Simulation summary

At the transition-state theory on r²SCAN+rVV10 level, dicarbonyl(methylcyclopentadienyl)(nitrosyl)molybdenum adsorbed on a full inhibitor layer of (dimethylamino)trimethylsilane (bound by SiMe3(NMe2) + H* → SiC3H9* + C2H7N; 2.8 per nm²) on OH-terminated amorphous SiO2 (4.1 OH nm⁻²) (1.45 nm² supercell, gas pressure 10 Pa) (remark: not checked against measurements; one patch of a glass that a learned potential made; the slab has a lower form; with estimated vibrations) shows a log10 of the equilibrium fractional coverage by the intact molecule at 250 °C, ignoring reactions of -9.4. According to transition-state theory on optB88-vdW//r²SCAN+rVV10, the reaction [C2H5O]* + Ru(EtCp)(dmpd) → dmpd* + [C2H5O]Ru(EtCp) (Ru(EtCp)(dmpd) = (2,4-dimethylpentadienyl)(ethylcyclopentadienyl)ruthenium) at a full inhibitor layer of ethanol (bound by EtOH → C2H5O* + ½ H2; 5.7 per nm²), less one molecule per cell, on clean Ru(0001) (1.57 nm² supercell, gas pressure 10 Pa) (remark: not checked against measurements; from a constrained structure, not a true saddle; with estimated vibrations) has a log10 of the forward rate constant from the adsorbed state (s⁻¹) at 250 °C of -17.2. According to transition-state theory on optB88-vdW//r²SCAN+rVV10, the reaction HfCl4 → HfCl3* + Cl* at a full inhibitor layer of aniline (bound by aniline → C6H6N* + ½ H2; 3.4 per nm²), less one molecule per cell, on W-terminated WC(0001), bare (0.88 nm² supercell, gas pressure 10 Pa) (remark: not checked against measurements; from a constrained structure, not a true saddle; the layer has a lower form; with estimated vibrations) has a log10 of the back-reaction rate constant in s⁻¹ at 250 °C of 11.0 and a base-10 logarithm of the reactive sticking coefficient, 250 °C of 0.0. According to transition-state theory on optB88-vdW//r²SCAN+rVV10, the reaction [C4H9S]* + GaCl3 → Cl* + [C4H9S]GaCl2 at a full inhibitor layer of butanethiol (bound by BuSH → C4H9S* + ½ H2; 5.6 per nm²) on pristine TiN(100) (1.78 nm² supercell, gas pressure 10 Pa) (remark: not checked against measurements; from a constrained structure, not a true saddle; in the adsorbed product the ligand only bridges to the surface; other bonds change too; the reference layer relaxed to a lower form; the top may be a constrained point on the way into the layer; with estimated vibrations) has a log10 of net reaction events per site per second at 150 °C, disregarding competing reactions of -13.4, a log10 of net reaction events per site per second at 250 °C, disregarding competing reactions of -10.9 and a log10 of net reaction events per site per second at 350 °C, disregarding competing reactions of -9.2. At the r²SCAN+rVV10 level, the reaction MoCl5 → MoCl4* + Cl* at a full inhibitor layer of pinacolborane (bound by HBpin + H* → BC6H12O2* + H2; 2.7 per nm²), less one molecule per cell, on OH-terminated amorphous Al2O3 (7.2 OH nm⁻²) (lateral cell area: 1.11 nm²) (remark: not checked against measurements; from a constrained structure, not a true saddle; one patch of a glass that a learned potential made; the slab has a lower form) shows an apparent barrier (transition state vs. separated reactants) of -0.69 eV, an E_a from the adsorbed state of 0.71 eV and an inhibitor-induced shift in transition-state energy (inhibited minus uninhibited surface, each at its best site) of 1.07 eV. At the transition-state theory on r²SCAN+rVV10 level, the reaction O-H* + Hf(NMe2)4 → O-Hf(NMe2)3* + HNMe2 (Hf(NMe2)4 = tetrakis(dimethylamido)hafnium) at a full inhibitor layer of 3-hexyne (bound by hexyne → C6H10*; 0.6 per nm²) on amorphous-like RuO2 layer on Ru(0001) with 3.8 surface OH per nm² (modelling Ru's native oxide) (1.57 nm² supercell, gas pressure 10 Pa) (remark: not checked against measurements; an unconfirmed saddle; one patch of a glass that a learned potential made; with estimated vibrations) shows a k_B T² d ln k/dT for the reaction from the adsorbed state at 250 °C of 0.62 eV, a log10 of the attempt frequency for reaction from the adsorbed state in s⁻¹ at 250 °C of 13.1, a log10 of the forward rate constant from the adsorbed state (s⁻¹) at 250 °C of 7.1, a log10 of the back-reaction rate constant in s⁻¹ at 250 °C of 4.4 and a base-10 logarithm of the reactive sticking coefficient, 250 °C of 0.0. At the ωB97M-V//r²SCAN+rVV10 level, the reaction O-H* + Ru(EtCp)2 → O-Ru(EtCp)* + EtCpH (Ru(EtCp)2 = bis(ethylcyclopentadienyl)ruthenium) at a full inhibitor layer of (dimethylamino)trimethylsilane (bound by SiMe3(NMe2) + H* → SiC3H9* + C2H7N; 2.5 per nm²), less one molecule per cell, on amorphous Si2N2O surface terminated with 1.7 NH2, 3.4 OH and 3.4 NH groups per nm² (lateral cell area: 1.18 nm²) (remark: not checked against measurements; its edge-sharing tetrahedra may be unusually reactive; one patch of a glass that a learned potential made; the slab has a lower form) shows an apparent barrier (transition state vs. separated reactants) of 2.17 eV, an E_a from the adsorbed state of 3.08 eV, an inhibitor-induced shift in transition-state energy (inhibited minus uninhibited surface, each at its best site) of 0.73 eV, a ΔE_rxn (separated reactants → adsorbed products) of 1.54 eV and an overall reaction energy, separated reactants to separated products of 2.12 eV. At the optB88-vdW//r²SCAN+rVV10 level, the reaction HfCl4 → HfCl3* + Cl* on HfO2 (amorphous, 6.7 surface F per nm²) (lateral cell area: 1.19 nm²) (remark: not checked against measurements; one patch of a glass that a learned potential made; the slab has a lower form) shows a ΔE_rxn (separated reactants → adsorbed products) of -1.71 eV. According to rev-vdW-DF2//r²SCAN+rVV10, the reaction N-H* + Ru(EtCp)2 → N-Ru(EtCp)* + EtCpH (Ru(EtCp)2 = bis(ethylcyclopentadienyl)ruthenium) at a full inhibitor layer of butanethiol (bound by BuSH + NH2* → C4H9S* + NH3; 3.4 per nm²), less one molecule per cell, on (2×1)-reconstructed Si(100) with each dimer capped by one NH2 and one H (NH2 groups all on the same side of the row) (lateral cell area: 1.18 nm²) (remark: not checked against measurements; crowded by its periodic images) has an E_a from the adsorbed state of 3.29 eV. According to transition-state theory on rev-vdW-DF2//r²SCAN+rVV10, the reaction WCl5 → WCl4* + Cl* at a full inhibitor layer of aniline (bound by aniline → C6H6N* + ½ H2; 2.7 per nm²), less one molecule per cell, on clean W(110) (1.48 nm² supercell, gas pressure 10 Pa) (remark: not checked against measurements; an upper limit; with estimated vibrations) has a log10 of net reaction events per site per second at 250 °C, disregarding competing reactions of 4.1, a log10 of net reaction events per site per second at 400 °C, disregarding competing reactions of 4.0 and a log10 of net reaction events per site per second at 550 °C, disregarding competing reactions of 4.0. At the rev-vdW-DF2//r²SCAN+rVV10 level, the reaction [C2H5S2]* + Ru(tmm)(CO)3 → [C2H5S2]Ru(tmm)(CO)2* + CO (Ru(tmm)(CO)3 = tricarbonyl(trimethylenemethane)ruthenium) at a full inhibitor layer of 1,2-ethanedithiol (bound by ethanedithiol + NH2* → C2H5S2* + NH3; 3.4 per nm²), less one molecule per cell, on amorphous Si3N4 film surface with NH2 and NH site densities of 4.3 and 4.3 nm⁻², respectively (lateral cell area: 1.16 nm²) (remark: not checked against measurements; an unconfirmed saddle; its edge-sharing tetrahedra may be unusually reactive; one patch of a glass that a learned potential made; the reference layer relaxed to a lower form; the slab has a lower form) shows an apparent barrier (transition state vs. separated reactants) of 1.17 eV. According to rev-vdW-DF2//r²SCAN+rVV10, the reaction PH2(tBu) → PH(tBu)* + H* (PH2(tBu) = (tert-butyl)phosphine) on pristine Ge(100) with tilted dimers in a p(2×2) arrangement (lateral cell area: 1.28 nm²) (remark: r2SCAN+rVV10 missed its lab check on barriers; a lower path may exist) has an E_a from the adsorbed state of 0.89 eV and an apparent barrier (transition state vs. separated reactants) of -0.37 eV. According to rev-vdW-DF2//r²SCAN+rVV10, the reaction O-H* + Ru(C6H6)(chd) → O-Ru(chd)(C6H6·H)* (Ru(C6H6)(chd) = (benzene)(1,3-cyclohexadiene)ruthenium) on hydroxylated m-ZrO2(-111) with 4.5 bridging OH/nm² (lateral cell area: 1.33 nm²) (remark: not checked against measurements) has a ΔE_rxn (separated reactants → adsorbed products, surface annealed) of 0.33 eV. According to r²SCAN+rVV10, the reaction O-H* + Hf(NMe2)4 → O-Hf(NMe2)3* + HNMe2 (Hf(NMe2)4 = tetrakis(dimethylamido)hafnium) at a full inhibitor layer of 3-hexyne (bound by hexyne + H* → C6H11*; 2.8 per nm²), less one molecule per cell, on wurtzite CoO(0001) with 5.7 bridging OH per nm² (a model of cobalt's native oxide) (1.40 nm² cell) has a Bader charge on the reacting O atom in the transition state of -1.25 e, a Bader charge on the reacting H atom in the transition state of 0.56 e, a Bader charge on the reacting Hf atom in the transition state of 2.52 e and a Bader charge on the reacting N atom in the transition state of -1.26 e. At the rev-vdW-DF2//r²SCAN+rVV10 level, the reaction Ge-H* + Ru(dmbd)(CO)3 → Ge-Ru(CO)3(dmbd·H)* (Ru(dmbd)(CO)3 = tricarbonyl(2,3-dimethylbutadiene)ruthenium) on Si0.5Ge0.5(100)-(2×1), with one H on each dimer atom (1.22 nm² cell) (remark: r2SCAN+rVV10 missed its lab check on barriers; one random arrangement of the alloy; the saddle may be that of another motion) shows an E_a from the adsorbed state of 1.34 eV and an apparent barrier (transition state vs. separated reactants) of 0.83 eV. According to rev-vdW-DF2//r²SCAN+rVV10, the reaction [C6H5N]H* + Hf(NMe2)4 → [C6H5N]Hf(NMe2)3* + HNMe2 (Hf(NMe2)4 = tetrakis(dimethylamido)hafnium) at a full inhibitor layer of aniline (bound by aniline → C6H6N* + ½ H2; 3.7 per nm²) on clean Cu(110) (lateral cell area: 1.08 nm²) (remark: not checked against measurements; a lower path may exist; an unconfirmed saddle) has an apparent barrier (transition state vs. separated reactants) of 1.19 eV and an E_a from the adsorbed state of 1.85 eV. At the transition-state theory on r²SCAN+rVV10 level, the reaction [C6H6N]* + Hf(NMe2)4 → NMe2* + [C6H6N]Hf(NMe2)3 (Hf(NMe2)4 = tetrakis(dimethylamido)hafnium) at a full inhibitor layer of aniline (bound by aniline → C6H6N* + ½ H2; 3.9 per nm²) on Mo(110), with half a layer of O in threefold hollows (2×1) (1.82 nm² cell, gas at 10 Pa) (remark: not checked against measurements; from a constrained structure, not a true saddle; the final products' energy is unknown; with estimated vibrations) shows a log10 of net reaction events per site per second at 150 °C, disregarding competing reactions of -44.1, a log10 of net reaction events per site per second at 250 °C, disregarding competing reactions of -37.1 and a log10 of net reaction events per site per second at 350 °C, disregarding competing reactions of -32.3. According to optB88-vdW//r²SCAN+rVV10, the reaction MoO2Cl2 → MoO2Cl* + Cl* at a full inhibitor layer of pyridine (bound by pyridine → C5H4N* + ½ H2; 4.2 per nm²), less one molecule per cell, on bare Pt(111) (1.67 nm² cell) (remark: not checked against measurements) has an apparent barrier (transition state vs. separated reactants) of -1.34 eV, an E_a from the adsorbed state of 0.06 eV, an inhibitor-induced shift in transition-state energy (inhibited minus uninhibited surface, each at its best site) of -0.23 eV and a ΔE_rxn (separated reactants → adsorbed products) of -1.37 eV. According to transition-state theory on optB88-vdW//r²SCAN+rVV10, (cyclopentadienyl)trimethoxohafnium adsorbed on clean C54-TiSi2(001) (lateral cell area: 1.57 nm²) (remark: not checked against measurements; the slab has a lower form) has an E_a(molecular desorption, 250 °C) in the Arrhenius rate law of 3.32 eV, a log10 of the first-order rate constant for molecular desorption in s⁻¹ at 150 °C of -17.1, a log10 of the first-order rate constant for molecular desorption in s⁻¹ at 250 °C of -9.5, a log10 of the first-order rate constant for molecular desorption in s⁻¹ at 350 °C of -4.4 and a log10 of the first-order rate constant for molecular desorption in s⁻¹ at 450 °C of -0.7. According to rev-vdW-DF2//r²SCAN+rVV10, the reaction O-[C5H5N]* + MoO2Cl2 → O-MoOCl2(O[C5H5N])* at a full inhibitor layer of pyridine (bound by pyridine → C5H4N* + H*; 2.0 per nm²), less one molecule per cell, on OH-terminated a-MoO3 (4.1 OH/nm²) as a model for molybdenum native oxide (lateral cell area: 1.46 nm²) (remark: not checked against measurements; a lower path may exist; a structure isn't fully relaxed; from a constrained structure, not a true saddle; its electronic state is in doubt; one patch of a glass that a learned potential made) has an apparent barrier (transition state vs. separated reactants) of 1.44 eV and an E_a from the adsorbed state of 2.44 eV. According to transition-state theory on r²SCAN+rVV10, the reaction O-H* + Hf(NMe2)4 → O-Hf(NMe2)3* + HNMe2 (with further changes of bonds; Hf(NMe2)4 = tetrakis(dimethylamido)hafnium) on GaN(0001), with OH on three in four of the top Ga atoms and H2O on the rest (1.05 nm² cell, gas at 10 Pa) (remark: this method missed its lab check on sticking probabilities; a lower path may exist; a lower, reacted state exists; other bonds change too; the polar slab has an unscreened field; the slab has a lower form) has a log10 of net reaction events per site per second at 150 °C, disregarding competing reactions of 3.3, a log10 of net reaction events per site per second at 250 °C, disregarding competing reactions of 1.5, a log10 of net reaction events per site per second at 350 °C, disregarding competing reactions of 0.3 and a log10 of net reaction events per site per second at 450 °C, disregarding competing reactions of -0.6.